bare Nb(110), surface Nb atom (bonded to 10 Nb, and to Cl of the adsorbate; level with the adsorbate-free surface's top heavy atom; one of 7 alike) beside the adsorbed product of the step MoCl5 → MoCl4* + Cl*, coverage 0.81 per nm²
functional: RPBE ΔSCF on r2SCAN+rVV10 geometries
remark: its lab check passed, but had no case like this; the product may have lower forms
Nb 3d5/2 BE (vs. E_F, one-point calibration to experiment): 202.63 eV
ΔBE(Nb 3d5/2) vs. the substrate peak: 0.37 eV